Computed values

At the BEEF-vdW level, the point defect N_P (site 3 of 5) in ordered In0.75Al0.25P0.625As0.375 in P1, #1 (1 in every 10 substituted) (remark: doubtful: it includes the strain energy of another functional's geometry) shows a substitution energy E_sub of 1.3 eV.
At the HSE06 level, the point defect Sb_Si (4-fold site) in Al1 Ca2 Rh4 Si3 in C222, #21 (1 in every 9 substituted) shows a substitution energy E_sub of 0.2 eV.
According to r2SCAN, Mg substituting for Ag in Ag2GeSTe2 in Cm (1 in 12) has a substitution energy E_sub of -1.7 eV.
At the r2SCAN+SOC level, V substituting for Zr in ZrRh3Zn2 in P-3m1 (1 in 6) (remark: doubtful: it includes the strain energy of another functional's geometry) shows a substitution energy E_sub of 1.2 eV.
According to PBEsol, the point defect Ir_Rh (14-fold site) in Al4 Ni1 Rh3 in P4/mmm, #123 (1 in every 12 substituted) has a substitution energy E_sub of 0.3 eV.
According to PET-OMat-S (machine-learned potential), the point defect Mn_Co (site 2 of 2) in Al1 Co6 Mo1 in P-6m2, #187 (1 in every 18 substituted) has a substitution energy E_sub of 0.1 eV.
At the PET-MAD-S 1.6 (machine-learned potential) level, the point defect Hg_Ga (site 2 of 2) in ordered In0.25Ga0.5Al0.25As in Pm, #6 (1 in every 8 substituted) shows a substitution energy E_sub of 1.4 eV.
According to BEEF-vdW, the point defect Bi_Mg in wurtzite-derived MgGeN2 (1 in every 8 substituted) (remark: doubtful: it includes the strain energy of another functional's geometry) has a substitution energy E_sub of 6.1 eV.
According to PET-MAD-S 1.6 (machine-learned potential), Ca substituting for Mg in Mg2YPt9 in P4/mmm (1 in 4) has a substitution energy E_sub of 0.0 eV.
According to PBEsol, the point defect In_Si in ordered ZrSiTe0.5Se0.5 in P4mm, #99 (1 in every 8 substituted) (remark: doubtful: it relaxed to a cell whose proportions differ from the given one's by over 8%) has a substitution energy E_sub of 1.5 eV.
At the optB88-vdW level, Ag substituting for In in MgAuIn in F-43m (1 in 16) (remark: doubtful: it includes the strain energy of another functional's geometry) shows a substitution energy E_sub of 0.6 eV.
At the HSE06 level, the point defect Te_Se in Bi2 Pt3 Se2 in I213, #199 (1 in every 8 substituted) shows a substitution energy E_sub of 0.2 eV.
At the PBEsol level, the point defect Pb_In in In1 Mg1 Sc2 in Cmcm, #63 (1 in every 12 substituted) shows a substitution energy E_sub of 0.0 eV.
According to PBEsol, Sn substituting for Co in L12 TaCo3 in Pm-3m (1 in 24) has a substitution energy E_sub of 1.0 eV.
According to PET-OMat-S (machine-learned potential), the point defect Na_Hg in cinnabar-type HgTe (1 in every 12 substituted) has a substitution energy E_sub of -0.8 eV.
At the MACE-MPA-0 (machine-learned potential) level, the point defect Pd_Si in beta-Si3N4 (1 in every 18 substituted) shows a substitution energy E_sub of 8.4 eV.
At the r2SCAN level, Ti substituting for Ag in AgAlS2 in P3m1 (1 in 9) shows a substitution energy E_sub of 0.2 eV.
At the r2SCAN level, the point defect Co_Cr in Cr2 Mo1 in Fd-3m, #227 (1 in every 16 substituted) shows a substitution energy E_sub of -0.2 eV.
According to HSE06, the point defect W_Sc (next to 3 C) in C3 O1 Sc8 in R-3m, #166 (1 in every 16 substituted) has a substitution energy E_sub of 1.1 eV.
At the WC level, the point defect Na_Cd in CdSiP2 chalcopyrite (1 in every 8 substituted) (remark: doubtful: it includes the strain energy of another functional's geometry) shows a substitution energy E_sub of 1.1 eV.
At the HSE06 level, Li substituting for Ga in Y2CuGa in P4/mmm (1 in 8) (remark: doubtful: it includes the strain energy of another functional's geometry) shows a substitution energy E_sub of 1.3 eV.
According to PET-OMat-S (machine-learned potential), Bi substituting for Co in HfCoSi in Pnma (1 in 8) has a substitution energy E_sub of 4.8 eV.
According to HSE06, the point defect Si_Al (site 1 of 2) in Al3 Ga4 Sb7 in P1, #1 (1 in every 6 substituted) (remark: doubtful) has a substitution energy E_sub of 1.7 eV.
At the r2SCAN level, the point defect Ge_Al in johachidolite (CaAlB3O7) (1 in every 4 substituted) shows a substitution energy E_sub of 6.7 eV.